Relaxed structures from a DFT study of interstitial O near the interface of amorphous HfO2 on amorphous In2O3

They can include metastable forms and reference structures, such as a clean host or a free molecule. Learned potentials proposed many of the starting structures, and made any amorphous part.

A periodic cell (Hf40In52O159, charge +2), relaxed in r2SCAN:
251
Lattice="11 0 0 0 11 0 0 0 26.2338" pbc="T T T"
Hf 7.724 8.111 0.204
Hf 5.674 5.416 0.308
O 9.537 7.156 0.265
O 5.809 9.433 0.286
O 10.959 4.576 0.402
In 1.828 5.649 0.493
O 3.95 6.358 0.494
In 9.808 0.228 0.647
O 1.034 0.848 0.558
O 7.707 0.891 0.747
O 2.702 3.658 0.98
O 2.739 9.697 1.088
In 4.2 8.251 1.268
In 5.71 0.321 1.399
In 0.734 2.901 1.375
O 3.774 1.271 1.594
O 6.595 7.077 1.587
O 8.668 9.376 1.628
In 10.772 8.322 1.837
O 9.876 2.002 1.908
In 7.893 2.871 2.032
O 1.576 7.231 1.994
O 5.632 4.557 2.101
In 2.104 0.168 2.431
O 6.103 1.985 2.66
In 4.213 3.061 2.674
O 0.988 4.753 2.874
O 0.215 10.168 3.035
O 8.21 4.684 3.167
O 1.337 1.965 3.279
O 4.326 7.486 3.302
In 7.514 9.247 3.298
O 5.641 10.204 3.277
In 6.375 6.017 3.43
In 10.141 5.377 3.546
In 2.41 6.438 3.697
O 10.036 7.482 3.674
In 10.282 1.494 3.941
O 8.249 2.007 4.11
O 3.533 4.532 4.121
O 7.128 7.642 4.452
O 2.705 10.598 4.49
In 6.359 0.969 4.607
In 1.617 3.616 4.595
O 4.373 2.03 4.658
In 4.276 9.071 4.756
O 10.445 3.489 4.868
In 0.813 9.604 4.99
O 7.921 10.432 4.964
O 2.282 8.069 5.162
In 8.196 3.734 5.334
O 6.371 5.083 5.397
O 1.348 5.626 5.492
In 8.924 7.608 5.557
O 10.745 0.504 5.69
O 9.222 5.588 5.651
In 4.804 3.733 5.814
In 3.251 0.896 6.126
O 5.136 10.717 6.156
O 6.737 2.451 6.264
O 1.908 2.619 6.405
O 10.379 8.906 6.443
O 4.62 7.948 6.59
In 9.021 10.591 6.666
In 10.822 4.927 6.804
In 2.661 6.767 6.868
In 6.009 6.389 7.14
O 7.579 7.967 7.14
O 4.162 5.236 7.195
In 0.368 1.695 7.49
O 4.264 2.36 7.49
O 9.824 3.228 7.617
O 1.929 10.947 7.591
In 5.702 9.426 7.81
In 6.091 1.48 7.99
O 1.526 5.052 8.092
O 7.476 10.827 8.193
O 10.207 0.176 8.347
O 1.622 7.737 8.376
In 2.994 3.687 8.486
O 9.853 6.12 8.455
In 0.483 9.427 8.489
O 7.209 5.239 8.6
O 4.741 10.995 9.047
In 8.196 7.359 9.062
O 5.955 7.82 9.113
O 1.554 2.217 9.312
In 9.065 4.184 9.336
In 0.687 6.244 9.547
In 2.704 0.412 9.581
O 9.67 8.904 9.617
O 6.534 2.289 9.856
In 8.829 10.975 9.948
O 4.081 4.283 10.103
In 6.103 4.392 10.191
O 1.437 9.98 10.376
O 10.731 4.61 10.512
O 9.527 1.935 10.558
In 5.412 0.878 10.982
In 0.542 2.779 11.108
O 7.924 7.495 11.15
O 7.98 4.42 11.246
O 3.524 7.372 11.224
In 5.563 8.022 11.163
O 6.345 10.082 11.296
O 3.463 1.235 11.406
O 0.595 7.136 11.396
O 5.774 5.89 11.666
In 9.794 8.308 11.723
O 1.929 4.294 11.949
In 3.725 5.378 11.939
In 2.043 8.652 11.87
O 8.981 10.326 11.977
In 8.602 2.726 12.265
O 6.822 1.448 12.589
In 7.605 6.108 12.724
O 0.876 1.504 12.833
In 0.232 5.466 12.753
O 10.305 3.663 13.017
In 2.906 2.425 13.127
O 4.508 3.711 13.127
O 0.259 9.068 13.209
O 9.541 6.832 13.312
O 5.953 8.242 13.267
In 7.186 9.971 13.258
O 3.236 9.108 13.517
In 10.36 10.917 13.451
O 6.415 2.051 13.803
O 7.062 3.364 13.923
O 9.165 1.549 13.985
O 4.038 6.043 14.234
O 1.612 3.789 14.466
O 3.604 1.04 14.597
O 0.818 6.388 14.588
O 8.835 9.275 14.607
Hf 0.096 2.587 14.677
O 6.921 5.723 14.652
Hf 4.504 8.063 14.785
In 2.23 10.435 14.774
Hf 5.289 4.362 14.858
O 6.842 0.068 15.09
Hf 10.476 7.933 15.095
O 0.448 0.491 15.213
Hf 2.377 5.481 15.546
Hf 7.945 2.075 15.637
O 9.54 3.529 15.633
O 1.216 8.79 15.658
O 6.224 8.308 15.836
O 3.616 3.877 15.99
O 3.861 9.731 16.063
Hf 4.882 0.582 16.18
O 5.921 2.562 16.187
O 9.293 6.455 16.258
O 3.317 7.16 16.346
Hf 7.2 6.733 16.483
Hf 8.049 9.941 16.483
O 9.066 0.739 16.581
O 0.78 2.422 16.703
O 5.687 5.354 16.771
O 10.035 9.294 16.876
Hf 9.386 4.641 17.301
Hf 0.05 0.696 17.444
O 1.669 5.016 17.354
Hf 2.243 8.507 17.388
O 8.009 3.134 17.502
O 6.247 10.689 17.461
O 3.618 1.137 17.599
Hf 2.533 3.078 17.671
O 7.846 8.284 17.768
O 1.507 10.38 17.873
Hf 6.233 3.931 18.021
O 0.658 7.45 18.102
O 7.692 5.537 18.247
O 4.391 3.365 18.555
O 10.585 4.408 18.808
Hf 9.918 8.567 18.81
O 8.472 10.319 18.808
O 10.041 1.532 19.04
O 1.478 1.618 18.985
Hf 6.55 9.653 19.128
O 3.175 9.016 19.18
Hf 2.914 0.119 19.387
Hf 1.187 5.791 19.363
O 5.832 7.812 19.358
O 3.127 6.232 19.539
O 2.116 3.856 19.619
O 9.053 7.149 19.903
O 4.959 10.713 19.897
Hf 0.217 2.886 20.144
O 6.123 4.434 20.069
Hf 7.142 6.369 20.209
O 10.506 9.872 20.22
Hf 8.919 0.557 20.43
Hf 4.087 3.633 20.524
Hf 4.014 7.624 20.484
O 7.197 1.769 20.595
O 0.495 7.385 20.614
O 3.654 1.67 20.795
O 7.175 10.214 21.054
O 0.281 4.87 21.181
O 1.926 10.715 21.208
O 8.42 5.097 21.287
O 9.568 2.444 21.354
Hf 5.617 0.751 21.538
O 5.468 6.607 21.476
Hf 0.842 9.059 21.705
Hf 7.446 3.457 21.841
Hf 9.901 6.488 21.829
O 1.079 2.426 21.993
O 3.186 4.691 21.967
O 7.786 7.56 21.981
O 2.78 8.039 22.015
O 5.367 2.825 22.146
O 9.327 0.08 22.372
O 10.009 8.484 22.613
O 4.254 10.886 22.726
Hf 2.471 1.035 22.814
Hf 8.047 9.519 22.878
Hf 1.32 4.408 23.011
O 6.45 4.762 23.192
O 0.672 6.435 23.175
Hf 10.228 1.745 23.294
Hf 6.453 6.788 23.352
O 6.782 0.311 23.517
O 8.216 2.777 23.536
Hf 4.434 4.375 23.609
O 6.154 8.819 23.63
O 0.816 0.565 23.84
O 2.983 2.8 23.801
O 1.157 9.015 23.792
O 9.245 6.243 23.885
O 4.535 6.421 23.919
O 10.766 3.612 24.008
Hf 2.614 7.29 23.976
O 2.493 5.201 24.507
Hf 5.024 10.281 24.533
Hf 10.473 7.843 24.664
O 8.589 8.982 24.778
O 3.144 0.415 24.852
O 3.516 8.881 24.935
O 9.344 1.103 25.031
Hf 7.413 1.746 25.097
In 9.39 4.698 25.292
O 6.905 6.548 25.364
O 4.99 3.837 25.49
Hf 1.751 10.101 25.513
O 5.477 1.089 25.59
O 1.274 7.345 25.583
In 3.539 2.225 25.864
O 7.783 3.634 26.199
O 10.87 9.496 26.217

A periodic cell (Hf40In52O159, charge +2), relaxed in r2SCAN:
251
Lattice="11 0 0 0 11 0 0 0 26.2338" pbc="T T T"
Hf 7.731 8.133 0.189
Hf 5.585 5.474 0.275
O 9.535 7.172 0.271
O 5.835 9.48 0.252
O 10.958 4.57 0.378
In 1.798 5.666 0.505
O 3.884 6.427 0.496
In 9.828 0.233 0.64
O 1.046 0.842 0.562
O 7.715 0.888 0.743
O 2.692 3.672 0.977
O 2.763 9.674 1.109
In 4.292 8.287 1.322
In 5.703 0.356 1.372
In 0.728 2.907 1.387
O 3.757 1.278 1.578
O 6.481 7.188 1.582
O 8.662 9.373 1.634
O 9.878 2 1.906
In 10.733 8.33 1.851
In 7.895 2.871 2.003
O 1.495 7.205 2.026
O 5.576 4.612 2.064
In 2.095 0.159 2.434
O 6.074 2.029 2.633
In 4.179 3.084 2.653
O 0.936 4.718 2.879
O 0.186 10.174 3.043
O 8.173 4.701 3.144
O 5.597 10.202 3.232
O 1.315 1.948 3.296
O 4.287 7.474 3.344
In 7.482 9.26 3.29
In 6.305 6.051 3.412
In 10.113 5.385 3.565
In 2.36 6.434 3.715
O 10.009 7.489 3.703
In 10.253 1.478 3.947
O 8.217 1.998 4.067
O 3.477 4.534 4.116
O 7.099 7.649 4.439
O 2.653 10.578 4.501
In 6.305 0.974 4.564
O 4.307 2.027 4.632
In 1.568 3.601 4.612
In 4.223 9.066 4.781
O 10.388 3.472 4.887
In 0.755 9.584 5.002
O 7.865 10.446 4.958
O 2.231 8.054 5.187
In 8.122 3.748 5.258
O 6.305 5.095 5.364
O 1.276 5.607 5.5
In 8.877 7.593 5.566
O 10.689 0.488 5.712
O 9.169 5.57 5.661
In 4.74 3.735 5.793
In 3.182 0.892 6.121
O 5.077 10.719 6.134
O 6.667 2.474 6.19
O 1.832 2.598 6.427
O 10.319 8.9 6.462
O 4.578 7.938 6.609
In 8.964 10.585 6.676
In 10.754 4.865 6.823
In 2.593 6.745 6.887
In 5.965 6.364 7.132
O 7.535 7.928 7.147
O 4.11 5.223 7.195
In 0.31 1.641 7.535
O 4.199 2.353 7.468
O 1.85 10.933 7.611
O 9.804 3.174 7.685
In 5.676 9.408 7.792
In 6.038 1.469 7.893
O 1.48 5.036 8.099
O 7.389 10.819 8.124
O 10.095 0.151 8.422
O 1.538 7.726 8.38
In 2.929 3.654 8.5
O 9.791 6.031 8.489
In 0.387 9.412 8.532
O 7.163 5.24 8.609
O 4.668 10.958 9.003
In 8.153 7.29 9.077
O 5.945 7.827 9.128
O 1.495 2.186 9.363
In 9.03 4.069 9.419
In 0.613 6.226 9.543
In 2.643 0.371 9.6
O 6.474 2.338 9.721
O 9.602 8.828 9.651
In 8.646 10.945 10.017
O 4.031 4.31 10.099
In 6.06 4.398 10.182
O 1.369 9.956 10.412
O 10.734 4.584 10.566
O 9.345 1.963 10.668
In 5.423 0.858 10.836
O 3.564 7.471 11.149
O 6.683 10.241 11.079
In 0.408 2.697 11.152
O 7.867 7.43 11.204
In 5.652 8.023 11.159
O 7.929 4.42 11.272
O 3.488 1.154 11.402
O 0.622 7.081 11.421
O 5.716 5.851 11.725
In 9.767 8.248 11.744
In 3.632 5.499 11.838
In 2.031 8.642 11.891
O 2.018 4.186 12
O 9.078 10.288 12.014
O 6.53 1.681 12.493
In 8.446 2.808 12.481
O 0.876 1.426 12.817
In 0.228 5.41 12.761
In 7.599 5.995 12.788
O 10.338 3.598 13.03
In 2.861 2.348 13.088
O 4.872 3.241 13.138
O 5.881 8.583 13.167
O 0.249 8.983 13.248
In 7.265 10.134 13.225
O 9.523 6.764 13.317
O 5.555 1.972 13.468
In 10.405 10.884 13.471
O 3.201 8.976 13.575
O 9.178 1.523 14.003
O 3.992 5.779 14.049
O 7.351 3.705 14.258
O 1.672 3.688 14.468
O 6.551 6.208 14.602
O 0.806 6.317 14.601
O 8.857 9.309 14.612
O 3.509 1.036 14.659
Hf 0.127 2.522 14.715
Hf 4.645 8.041 14.758
In 2.264 10.362 14.823
Hf 5.464 4.394 14.918
O 6.895 0.284 15.018
Hf 10.505 7.923 15.075
O 0.474 0.427 15.219
Hf 2.424 5.401 15.48
Hf 7.963 2.201 15.633
O 9.707 3.552 15.714
O 1.248 8.712 15.683
O 6.315 8.494 15.838
O 3.709 3.845 15.969
O 3.948 9.689 16.033
Hf 4.926 0.615 16.154
O 9.232 6.483 16.207
O 3.418 7.098 16.227
O 5.966 2.56 16.259
Hf 7.214 6.842 16.514
Hf 8.102 10.028 16.46
O 9.128 0.798 16.569
O 0.888 2.336 16.699
O 5.802 5.32 16.759
O 10.079 9.337 16.884
Hf 9.423 4.694 17.314
O 1.752 4.992 17.33
Hf 0.091 0.645 17.447
Hf 2.332 8.434 17.363
O 6.299 10.737 17.435
O 8.083 3.181 17.529
O 3.687 1.12 17.609
Hf 2.602 3.054 17.647
O 7.891 8.344 17.77
O 1.589 10.326 17.827
Hf 6.303 3.927 18.069
O 0.704 7.425 18.087
O 7.715 5.588 18.273
O 4.447 3.373 18.559
O 10.642 4.418 18.793
Hf 9.975 8.582 18.808
O 8.514 10.356 18.802
O 10.093 1.531 19.037
O 1.527 1.578 18.995
Hf 6.594 9.672 19.099
O 3.23 8.986 19.159
O 5.879 7.818 19.347
Hf 2.957 0.092 19.365
Hf 1.242 5.779 19.353
O 3.182 6.235 19.514
O 2.162 3.837 19.605
O 9.092 7.176 19.904
O 4.996 10.7 19.887
Hf 0.268 2.874 20.127
O 6.164 4.441 20.099
Hf 7.182 6.389 20.226
O 10.564 9.881 20.205
Hf 8.951 0.577 20.419
Hf 4.117 3.616 20.523
Hf 4.058 7.622 20.489
O 7.223 1.778 20.575
O 0.541 7.384 20.604
O 3.696 1.657 20.787
O 7.209 10.213 21.037
O 0.331 4.871 21.168
O 1.98 10.69 21.203
O 9.603 2.454 21.341
O 8.467 5.102 21.284
Hf 5.647 0.746 21.53
O 5.508 6.626 21.497
Hf 0.886 9.051 21.707
Hf 7.483 3.46 21.829
Hf 9.943 6.491 21.822
O 1.115 2.417 21.979
O 3.226 4.697 21.958
O 7.823 7.564 21.982
O 2.819 8.015 22.023
O 5.401 2.817 22.149
O 9.354 0.082 22.356
O 10.043 8.489 22.609
O 4.283 10.886 22.717
Hf 2.497 1.022 22.804
Hf 8.071 9.525 22.863
Hf 1.351 4.405 23.001
O 6.489 4.756 23.189
O 0.684 6.429 23.179
Hf 10.257 1.74 23.282
Hf 6.512 6.78 23.37
O 6.809 0.301 23.5
O 8.246 2.77 23.524
Hf 4.469 4.366 23.596
O 6.183 8.809 23.631
O 0.839 0.556 23.822
O 3.008 2.796 23.788
O 1.189 9.007 23.794
O 9.245 6.252 23.88
O 10.792 3.61 23.986
O 4.594 6.4 23.974
Hf 2.65 7.282 23.992
O 2.518 5.201 24.494
Hf 5.048 10.281 24.525
Hf 10.49 7.847 24.662
O 8.604 8.987 24.771
O 3.157 0.406 24.851
O 3.544 8.883 24.926
O 9.368 1.087 25.017
Hf 7.441 1.739 25.084
In 9.397 4.681 25.26
O 6.934 6.533 25.395
O 4.98 3.853 25.495
Hf 1.783 10.078 25.526
O 5.489 1.115 25.561
O 1.288 7.354 25.581
In 3.531 2.23 25.853
O 7.825 3.592 26.172
O 10.885 9.496 26.216

A periodic cell (Hf40In52O159, charge +2), relaxed in r2SCAN:
251
Lattice="11 0 0 0 11 0 0 0 26.2338" pbc="T T T"
O 9.521 7.161 0.249
Hf 7.699 8.136 0.199
Hf 5.721 5.394 0.321
O 5.801 9.434 0.293
O 10.962 4.587 0.416
In 1.841 5.654 0.458
O 3.984 6.343 0.477
In 9.787 0.242 0.644
O 1.018 0.846 0.574
O 7.686 0.921 0.75
O 2.691 3.664 0.985
O 2.731 9.686 1.098
In 4.191 8.234 1.262
In 5.694 0.317 1.413
In 0.724 2.909 1.402
O 3.753 1.266 1.603
O 6.624 7.056 1.595
O 8.654 9.382 1.625
In 10.759 8.299 1.831
O 9.864 2 1.929
In 7.875 2.855 2.049
O 1.567 7.196 1.989
O 5.617 4.536 2.114
In 2.091 0.149 2.449
O 6.086 1.967 2.69
In 4.201 3.04 2.695
O 0.971 4.708 2.903
O 0.206 10.129 3.037
O 8.195 4.656 3.186
O 1.318 1.934 3.297
O 4.321 7.441 3.292
In 7.501 9.208 3.294
O 5.626 10.17 3.27
In 6.342 5.997 3.443
In 10.128 5.342 3.569
In 2.393 6.386 3.69
O 10.018 7.45 3.672
In 10.264 1.46 3.962
O 8.23 1.968 4.129
O 3.516 4.491 4.142
O 7.107 7.614 4.462
O 2.682 10.544 4.493
In 6.339 0.918 4.624
In 1.607 3.567 4.627
O 4.343 1.979 4.676
In 4.262 9.018 4.759
O 10.427 3.446 4.896
In 0.796 9.541 4.986
O 7.913 10.39 4.957
O 2.275 8.011 5.156
In 8.155 3.698 5.336
O 6.344 5.03 5.396
O 1.317 5.58 5.496
In 8.904 7.561 5.56
O 10.733 0.449 5.701
O 9.202 5.541 5.666
In 4.786 3.664 5.842
In 3.225 0.827 6.137
O 5.106 10.643 6.145
O 6.702 2.406 6.289
O 1.883 2.543 6.429
O 10.365 8.851 6.441
O 4.612 7.872 6.586
In 9.011 10.543 6.666
In 10.799 4.832 6.804
In 2.65 6.694 6.86
O 4.144 5.158 7.211
In 5.991 6.302 7.159
O 7.571 7.878 7.155
In 0.355 1.591 7.529
O 4.236 2.269 7.525
O 9.827 3.124 7.64
O 1.9 10.87 7.605
In 5.715 9.334 7.794
In 6.063 1.399 8.01
O 1.52 4.959 8.071
O 7.432 10.753 8.119
O 10.151 0.088 8.397
O 1.598 7.66 8.361
In 2.962 3.592 8.523
O 9.847 6.002 8.473
In 0.452 9.351 8.495
O 7.206 5.125 8.598
O 4.724 10.86 9.049
In 8.192 7.228 9.068
O 5.949 7.683 9.082
O 1.537 2.106 9.36
In 9.085 4.061 9.357
In 0.697 6.147 9.525
In 2.706 0.311 9.596
O 9.646 8.773 9.6
O 6.498 2.15 9.916
In 8.691 10.835 9.98
O 4.087 4.23 10.094
In 6.104 4.263 10.184
O 1.438 9.872 10.38
O 10.777 4.501 10.506
O 9.431 1.796 10.655
In 5.46 0.648 10.994
O 6.707 9.996 10.971
In 0.447 2.618 11.14
In 5.629 7.82 11.114
O 7.997 4.274 11.199
O 3.565 7.275 11.234
O 7.943 7.34 11.203
O 3.531 1.059 11.435
O 0.668 7.012 11.388
O 5.824 5.747 11.699
In 9.865 8.164 11.659
O 2.004 4.113 11.907
In 2.083 8.561 11.867
In 3.761 5.282 11.96
O 9.129 10.176 11.992
In 8.465 2.623 12.377
O 6.853 1.01 12.744
In 0.332 5.303 12.709
In 7.713 5.805 12.747
O 0.924 1.405 12.863
O 10.313 3.553 12.973
In 2.951 2.37 13.069
O 4.614 3.593 13.142
O 5.807 8.378 13.129
In 7.348 9.707 13.065
O 0.268 8.968 13.189
O 9.606 6.699 13.267
In 10.387 10.862 13.488
O 3.171 9.072 13.56
O 9.213 1.53 14.041
O 7.328 3.649 14.001
O 6.493 1.255 14.101
O 4.056 6.024 14.178
O 1.642 3.791 14.427
O 0.917 6.352 14.481
O 3.524 1.054 14.63
O 6.808 6.058 14.606
Hf 0.152 2.56 14.683
O 8.87 9.287 14.676
Hf 5.442 4.366 14.789
Hf 4.515 8.07 14.757
In 2.185 10.419 14.788
O 6.493 10.947 14.752
Hf 10.543 7.787 14.915
O 0.431 0.471 15.242
Hf 2.465 5.453 15.513
Hf 8.036 2.443 15.582
O 9.706 3.694 15.66
O 1.103 8.774 15.695
O 6.206 8.467 15.803
O 3.668 3.877 15.978
O 3.796 9.768 16.101
Hf 4.772 0.661 16.208
O 5.984 2.615 16.165
O 9.309 6.572 16.198
O 3.313 7.2 16.295
Hf 7.193 6.88 16.44
O 8.964 0.927 16.531
Hf 8.151 10.081 16.511
O 0.833 2.412 16.684
O 5.718 5.428 16.713
O 10.103 9.741 17.128
Hf 9.427 4.816 17.313
O 1.686 5.071 17.33
O 6.275 10.77 17.321
Hf 2.253 8.554 17.369
Hf 0.009 0.696 17.475
O 8.047 3.347 17.474
O 3.591 1.212 17.634
Hf 2.52 3.131 17.66
O 7.958 8.413 17.703
O 1.557 10.438 17.868
Hf 6.228 4.051 18.007
O 0.639 7.507 18.11
O 7.685 5.699 18.229
O 4.4 3.434 18.546
O 10.597 4.495 18.816
Hf 9.972 8.654 18.861
O 8.367 10.466 18.86
O 10.006 1.605 19.049
O 1.444 1.661 19.015
Hf 6.498 9.779 19.082
O 3.189 9.068 19.171
O 5.855 7.91 19.323
Hf 2.875 0.174 19.402
Hf 1.197 5.854 19.366
O 3.139 6.288 19.528
O 2.108 3.911 19.61
O 4.945 10.849 19.836
O 9.038 7.247 19.921
Hf 0.201 2.946 20.145
O 6.124 4.523 20.052
Hf 7.144 6.461 20.2
O 10.492 9.968 20.252
Hf 8.875 0.65 20.449
Hf 4.078 3.696 20.513
Hf 4.015 7.691 20.475
O 7.169 1.851 20.607
O 0.476 7.469 20.6
O 3.627 1.74 20.811
O 7.096 10.274 21.073
O 0.281 4.941 21.178
O 1.92 10.762 21.221
O 8.416 5.169 21.276
O 9.547 2.528 21.368
Hf 5.586 0.825 21.536
O 5.47 6.694 21.455
Hf 0.835 9.118 21.73
Hf 7.437 3.535 21.846
Hf 9.886 6.554 21.832
O 1.057 2.487 21.995
O 3.169 4.743 21.962
O 7.778 7.623 22.001
O 2.771 8.095 22
O 5.351 2.898 22.14
O 9.279 0.154 22.388
O 9.999 8.55 22.623
O 4.239 10.94 22.725
Hf 2.446 1.091 22.822
Hf 8.019 9.582 22.881
Hf 1.301 4.46 23.005
O 6.431 4.829 23.179
O 0.674 6.502 23.161
Hf 10.202 1.812 23.305
Hf 6.426 6.851 23.348
O 6.76 0.371 23.546
O 8.181 2.836 23.548
Hf 4.417 4.422 23.603
O 6.133 8.875 23.637
O 0.784 0.621 23.831
O 2.971 2.844 23.804
O 1.155 9.068 23.803
O 9.253 6.288 23.884
O 4.505 6.473 23.877
O 10.743 3.681 24.008
Hf 2.6 7.337 23.966
O 2.48 5.243 24.505
Hf 5.002 10.326 24.535
Hf 10.46 7.89 24.665
O 8.569 9.023 24.782
O 3.115 0.451 24.853
O 3.508 8.916 24.938
O 9.324 1.175 25.051
Hf 7.385 1.794 25.103
In 9.382 4.768 25.328
O 6.885 6.58 25.352
O 4.994 3.853 25.469
Hf 1.743 10.125 25.539
O 5.454 1.113 25.617
O 1.267 7.38 25.583
In 3.533 2.252 25.871
O 7.745 3.707 26.229
O 10.852 9.511 26.22

A periodic cell (Hf40In52O159, charge +2), relaxed in HSE06:
251
Lattice="11 0 0 0 11 0 0 0 26.2338" pbc="T T T"
O 10.866 9.493 0.001
Hf 7.727 8.1 0.227
Hf 5.62 5.459 0.317
O 9.531 7.169 0.296
O 5.774 9.434 0.311
O 10.969 4.539 0.387
In 1.805 5.633 0.503
O 3.906 6.39 0.506
In 9.81 0.222 0.649
O 1.022 0.852 0.567
O 7.715 0.864 0.749
O 2.699 3.647 0.981
O 2.705 9.707 1.088
In 4.16 8.278 1.274
In 5.715 0.328 1.407
In 0.736 2.889 1.385
O 3.78 1.277 1.609
O 6.578 7.055 1.581
O 8.646 9.364 1.66
O 9.882 1.973 1.929
In 10.769 8.317 1.853
In 7.915 2.849 2.023
O 1.541 7.192 2.007
O 5.618 4.578 2.102
In 2.096 0.172 2.433
O 6.118 1.999 2.65
In 4.229 3.07 2.672
O 0.969 4.723 2.874
O 0.241 10.133 3.044
O 8.24 4.667 3.156
O 1.328 1.958 3.288
O 4.275 7.565 3.294
In 7.509 9.283 3.333
O 5.655 10.242 3.3
In 6.469 5.991 3.409
In 10.157 5.373 3.562
In 2.414 6.457 3.704
O 10.049 7.456 3.684
In 10.284 1.525 3.967
O 8.253 2.026 4.117
O 3.52 4.536 4.11
O 7.174 7.631 4.423
O 2.701 10.615 4.508
In 6.362 0.996 4.611
In 1.623 3.621 4.587
O 4.392 2.058 4.66
In 4.256 9.098 4.767
O 10.451 3.495 4.892
In 0.816 9.617 4.996
O 7.907 10.461 4.991
O 2.273 8.078 5.181
In 8.193 3.742 5.33
O 6.378 5.091 5.383
O 1.354 5.627 5.488
In 8.944 7.595 5.557
O 10.74 0.512 5.692
O 9.229 5.577 5.662
In 4.803 3.762 5.804
In 3.26 0.922 6.127
O 5.128 10.744 6.171
O 6.747 2.467 6.268
O 1.903 2.615 6.387
O 10.371 8.921 6.425
O 4.633 7.981 6.591
In 9.029 10.595 6.672
In 10.838 4.921 6.803
In 2.659 6.78 6.866
In 6.016 6.416 7.12
O 7.59 7.949 7.128
O 4.171 5.274 7.169
In 0.386 1.702 7.497
O 4.271 2.403 7.475
O 1.947 10.974 7.607
O 9.864 3.245 7.657
In 5.692 9.459 7.817
In 6.092 1.501 7.984
O 1.537 5.066 8.092
O 7.495 10.85 8.205
O 10.232 0.177 8.338
O 1.605 7.739 8.36
In 3.006 3.709 8.488
O 9.854 6.139 8.454
In 0.511 9.445 8.501
O 7.201 5.273 8.598
O 4.751 0.03 9.044
In 8.195 7.39 9.056
O 5.975 7.88 9.121
O 1.576 2.236 9.313
In 9.069 4.243 9.325
In 0.681 6.253 9.538
In 2.721 0.436 9.592
O 9.688 8.92 9.618
O 6.512 2.311 9.84
In 8.877 10.985 9.943
O 4.096 4.323 10.08
In 6.114 4.407 10.18
O 1.486 9.977 10.368
O 10.734 4.618 10.5
O 9.563 1.906 10.595
In 5.429 0.895 10.982
In 0.557 2.805 11.1
O 7.937 7.494 11.138
O 7.989 4.423 11.225
O 3.529 7.371 11.244
In 5.553 8.027 11.168
O 3.487 1.266 11.399
O 0.591 7.146 11.382
O 6.271 10.084 11.362
O 5.781 5.893 11.654
In 9.79 8.308 11.72
O 1.926 4.326 11.94
In 3.733 5.373 11.928
In 2.043 8.645 11.869
O 8.963 10.315 11.972
In 8.625 2.746 12.255
O 6.841 1.503 12.563
In 0.235 5.479 12.745
In 7.596 6.126 12.719
O 0.882 1.524 12.809
O 10.311 3.682 13.016
In 2.916 2.415 13.134
O 4.495 3.716 13.125
O 0.241 9.082 13.191
O 9.538 6.832 13.295
O 5.954 8.22 13.269
In 7.179 9.947 13.268
In 10.372 10.941 13.404
O 3.214 9.104 13.518
O 6.423 2.062 13.763
O 7.052 3.335 13.912
O 9.179 1.554 13.972
O 4.034 6.036 14.238
O 1.627 3.777 14.456
O 3.595 1.029 14.598
O 6.92 5.716 14.64
O 0.808 6.381 14.582
O 8.812 9.244 14.612
Hf 0.1 2.588 14.664
Hf 4.492 8.055 14.78
In 2.228 10.426 14.783
Hf 5.289 4.365 14.853
O 6.852 0.07 15.078
Hf 10.464 7.932 15.084
O 0.45 0.487 15.181
Hf 2.372 5.473 15.538
Hf 7.949 2.067 15.626
O 9.545 3.514 15.637
O 1.201 8.789 15.655
O 6.202 8.291 15.836
O 3.621 3.881 15.992
O 3.854 9.728 16.055
Hf 4.881 0.577 16.176
O 5.926 2.554 16.177
O 9.284 6.443 16.255
O 3.294 7.163 16.331
Hf 7.195 6.728 16.474
Hf 8.051 9.937 16.478
O 9.07 0.733 16.573
O 0.793 2.409 16.686
O 5.694 5.343 16.758
O 10.023 9.276 16.877
Hf 9.379 4.633 17.299
O 1.672 5.008 17.349
Hf 0.052 0.697 17.432
Hf 2.227 8.505 17.385
O 8.002 3.131 17.488
O 6.25 10.68 17.451
O 3.621 1.127 17.596
Hf 2.537 3.075 17.665
O 7.831 8.282 17.762
O 1.498 10.376 17.874
Hf 6.229 3.924 18.013
O 0.649 7.445 18.109
O 7.682 5.528 18.242
O 4.393 3.353 18.558
O 10.586 4.395 18.798
Hf 9.903 8.556 18.814
O 8.468 10.307 18.809
O 10.054 1.509 19.039
O 1.486 1.619 18.973
Hf 6.547 9.646 19.121
O 3.175 9.016 19.169
Hf 2.912 0.114 19.387
Hf 1.181 5.783 19.36
O 5.83 7.81 19.376
O 3.11 6.248 19.539
O 2.12 3.852 19.613
O 9.027 7.149 19.913
O 4.962 10.701 19.902
Hf 0.223 2.875 20.139
O 6.118 4.423 20.066
Hf 7.131 6.359 20.223
O 10.494 9.855 20.228
Hf 8.927 0.537 20.433
Hf 4.089 3.614 20.524
Hf 4.003 7.629 20.486
O 7.204 1.754 20.615
O 0.468 7.375 20.615
O 3.656 1.653 20.799
O 7.179 10.199 21.053
O 0.277 4.854 21.173
O 1.922 10.7 21.21
O 8.413 5.084 21.29
O 9.588 2.408 21.351
Hf 5.626 0.732 21.542
O 5.454 6.609 21.481
Hf 0.83 9.044 21.714
Hf 7.432 3.449 21.849
Hf 9.893 6.477 21.837
O 1.09 2.417 21.988
O 3.189 4.67 21.965
O 7.779 7.533 22.009
O 2.763 8.035 22.016
O 5.366 2.812 22.14
O 9.325 0.056 22.376
O 9.999 8.461 22.626
O 4.256 10.889 22.736
Hf 2.483 1.033 22.807
Hf 8.037 9.503 22.887
Hf 1.322 4.397 22.998
O 6.434 4.758 23.187
O 0.683 6.423 23.153
Hf 10.232 1.721 23.288
Hf 6.42 6.787 23.363
O 6.778 0.291 23.523
O 8.217 2.752 23.53
Hf 4.421 4.366 23.617
O 6.14 8.816 23.632
O 0.83 0.549 23.833
O 2.993 2.789 23.807
O 1.132 8.996 23.808
O 9.28 6.211 23.915
O 4.515 6.412 23.936
O 10.773 3.584 23.991
Hf 2.588 7.28 23.983
O 2.487 5.187 24.494
Hf 5.012 10.276 24.546
Hf 10.459 7.828 24.68
O 8.573 8.956 24.786
O 3.148 0.425 24.864
O 3.485 8.892 24.932
O 9.354 1.078 25.028
Hf 7.428 1.721 25.101
In 9.412 4.641 25.275
O 6.883 6.551 25.369
O 4.987 3.851 25.502
Hf 1.735 10.121 25.504
O 5.486 1.084 25.6
O 1.249 7.303 25.582
In 3.555 2.227 25.873
O 7.841 3.574 26.196
